With HSE06, we obtain for an interstitial arsenic atom (As_{i}) in α-diantimony tritelluride a distance from the As atom to its nearest neighbour, Te (charge -1) of 2.55 Å.
Calculations on an interstitial arsenic atom (As_{i}) in alpha-germanium(II) telluride with HSE06 yield a distance from the As atom to its nearest neighbour, Te (charge +1) of 2.51 Å, a distance from the As atom to its nearest neighbour, Te (charge 0) of 2.48 Å and a distance from the As atom to its nearest neighbour, Te (charge -1) of 2.49 Å.